Computed values

r2SCAN run on Sr2Pt3AuSn4 (P-4m2) finished: permittivity at 633 nm (ε1) = -9.9, permittivity at 633 nm (ε2) = 17
r²SCAN+U run on CeMoO4Br (Pc) finished: bulk over shear modulus = 2.26, longitudinal sound speed = 4.56 km/s, transverse sound speed = 2.41 km/s, mean sound speed = 2.69 km/s, Debye temperature = 315 K, minimum lattice thermal conductivity = 0.81 W/(m K)